Calculated properties

1. monoclinic Ga$_{3}$Ir$_{2}$Mg$_{2}$ (C2/m, no. 12), under biaxial strain of +2.4% in the (001) plane: TPSS density of states within about 0.2 eV of the Fermi level 0.395 states/eV per atom
2. tetragonal GeTaY (P4/nmm, no. 129): r2SCAN+SOC (remark: doubtful: the average over energy may be far from the value at the Fermi level itself, and can even change the other way) density of states within about 0.2 eV of the Fermi level 0.929 states/eV per atom
3. rhombohedral Sc$_{2}$SeSi (R$\bar{3}$m, no. 166), +1.5% uniaxial deformation along [11$\bar{2}$0]: r2SCAN meta-GGA density of states within about 0.2 eV of the Fermi level 0.177 states/eV per atom, mean Fermi velocity 5.478 10⁵ m/s, energy relative to the unstrained cell 1.426 meV/atom, uniaxial stress, positive in tension 1.549 GPa
4. monoclinic As$_{2}$La$_{2}$SSc$_{4}$ (Cm, no. 8): WC density of states within about 0.2 eV of the Fermi level 1.020 states/eV per atom
5. Sr2Zn3Al5 (P-4m2), -1.5% biaxial strain in the (110) plane: DFT (PBEsol) (remark: doubtful) density of states within about 0.2 eV of the Fermi level 0.340 states/eV per atom
6. Cu3In2Sn (Amm2): DFT-LDA density of states within about 0.2 eV of the Fermi level 0.367 states/eV per atom
7. MnRu2Li (Fm-3m): MS-B86bl (remark: not the ground state) density of states within about 0.2 eV of the Fermi level 1.153 states/eV per atom, mean Fermi velocity 3.466 10⁵ m/s, spin polarisation near the Fermi level 21.69 %, largest spin moment on one atom 2.544 μB
8. tetragonal CaGaPbPt$_{2}$ (P4/nmm, no. 129), under biaxial strain of -2.4% in the (001) plane: LAK density of states within about 0.2 eV of the Fermi level 0.437 states/eV per atom